{"compound": "URuGa", "space_group": "P-62m", "method": "r2SCAN", "average volume per atom [Å³ per atom]": 18.3}
{"compound": "zincblende AlP(110)", "space_group": "F-43m, no. 216", "method": "the study of adsorption in HSE06+D4 (starting from r²SCAN+rVV10's structures)", "H* adsorption energy ΔE_ads (hybrid DFT, HSE06+D4) [eV]": 0.67}